Calculated properties

crystal  space group  case  method  surface energy [J/m²]
orthorhombic CdZnS2  No. 33  (010) facet, 11.9 Å thick film  r²SCAN  0.45